{"formula": "gas-phase dissociative ionization e⁻ + CH2=CHCN → C2H3⁺ + CN + 2 e⁻", "case": "parent molecule: acrylonitrile", "xc": "ωB97M-V//ωB97X-D3(BJ)", "0 K thermochemical limit for the reaction [eV]": 14.36}
{"formula": "HfO2(-111) (monoclinic, fluorinated surface, 18.3 F/nm²)", "case": "reaction Hf* + 4 F* + 3 HCOOH(g) → Hf vacancy + HfF(HCOO)3(g) + 3 HF(g) at a top Hf atom (originally bonded to already come out onto the surface, 6.3 Å from its site, and has 6 F), in a rebuilt form of the surface, 1.31 nm² cell", "xc": "rev-vdW-DF2//r2SCAN+rVV10", "remark": "r2SCAN+rVV10 missed its lab check on which materials etch; the surface has many rebuilt forms, and lower ones may exist; the surface is metastable, as it has a lower form", "energy change of the overall reaction per etched atom [eV]": 2.87}
{"formula": "SiIN(C(CH3)(NCH3))(CH3) adsorbed on Si-terminated MnP-type RhSi(011) (axes b < a < c)", "xc": "rev-vdW-DF2", "net Bader charge of the adsorbate [e]": 0.18, "change in work function due to adsorption of one adsorbate per 1.58 nm² [eV]": -1.04, "highest harmonic wavenumber of the adsorbate [1/cm]": 3092}
{"formula": "TiN(111) with a complete O monolayer at the would-be N positions and 1/3 ML of H bound to O", "case": "O atom (bonded to H and C; accepting an H bond from O, donating an H bond to O) of intact adsorbed hexafluoroacetylacetone (enol), coverage 1.08 per nm²", "xc": "RPBE ΔSCF on r2SCAN+rVV10 geometries", "remark": "its lab check passed, but had no case like this; an idealized termination; a bond of the surface opens", "binding energy E_b of the oxygen 1s level with respect to the Fermi energy after calibration to one experimental line [eV]": 533.49}